## low-density non-crystalline InGaZnO$_{4}$ (mass density 5.24 g/cm³), 24 In atoms, quenched structure 8, no defects
HSE06 on r2SCAN geometries results
remark: such values missed their lab check, which had only other elements; a learned potential made the glass
overall mean magnitude of the ¹¹⁵In NMR quadrupolar coupling C_Q: 228 MHz
average absolute ¹¹⁵In NQCC (C_Q) across the 15 sites bonded to 5 O atoms: 230 MHz
average absolute ¹¹⁵In NQCC (C_Q) across the 7 sites bonded to 6 O atoms: 219 MHz